[GGA-PBEsol] Al_6/GaN(10-10) (clean surface), lowest-energy structure found, unreacted with the surface (remark: the same calculation in r2SCAN+rVV10 missed its lab check; the intact adatom is only metastable; a larger cell may hold a lower, longer shape; the flat form isn't level): E_b/n relative to isolated adatoms (positive = attractive) = 0.78 eV, binding energy of one atom to the rest of the adsorbed cluster, relative to an isolated adatom (positive if bound) = 0.95 eV
[GGA-PBEsol] cluster of 5 Re atoms on Ir(111), lowest-energy structure found, unreacted with the surface (remark: the same calculation in r2SCAN+rVV10 missed its lab check): E_b/n relative to isolated adatoms (positive = attractive) = 1.04 eV, binding energy of one atom to the rest of the adsorbed cluster, relative to an isolated adatom (positive if bound) = 1.65 eV, per-atom energy with the bulk metal as zero = 1.43 eV, average energy per atom needed to remove all atoms of the cluster from the surface to vacuum as free atoms = 7.35 eV, dissociation energy into adsorbed 3-atom and 2-atom clusters = 2.08 eV
[GGA-PBEsol] a 3-atom Mg cluster on α-cristobalite SiO2(101) with 4.9 F per nm², lowest form found, unreacted with the surface (remark: the same calculation in r2SCAN+rVV10 missed its lab check; the flat form isn't level): E_b/n relative to isolated adatoms (positive = attractive) = 0.21 eV, binding energy of one atom to the rest of the adsorbed cluster, relative to an isolated adatom (positive if bound) = 0.49 eV, per-atom energy with the bulk metal as zero = 1.45 eV, average energy per atom needed to remove all atoms of the cluster from the surface to vacuum as free atoms = 0.27 eV
[RPBE] a 3-atom Nb cluster on Cu(100), lowest form found, unreacted with the surface (remark: the same calculation in r2SCAN+rVV10 missed its lab check): E_b/n relative to isolated adatoms (positive = attractive) = 1.53 eV, binding energy of one atom to the rest of the adsorbed cluster, relative to an isolated adatom (positive if bound) = 2.02 eV, per-atom energy with the bulk metal as zero = 1.63 eV, average energy per atom needed to remove all atoms of the cluster from the surface to vacuum as free atoms = 4.76 eV